Computed values

r²SCAN run on GdPtSi, (110) film, about 7 Å thick, with Ni for the outermost Pt finished: work function = 3.70 eV
LDA run on monoclinic HfTaS3Se [Pm], nanosheet, N = 3 layers (remark: doubtful) finished: work function = 5.43 eV